## Mg impurity in the coherent twin boundary (Σ3 [1-10](111) symmetric tilt) of FCC Ir, substitutional solute on the Ir site, 1.3 atoms nm⁻²
r2SCAN meta-GGA results
shortest Mg-Ir distance: 2.73 Å
Bader charge of the Mg solute: 1.64 e
expansion normal to the boundary, relative to the clean one: 0.00 Å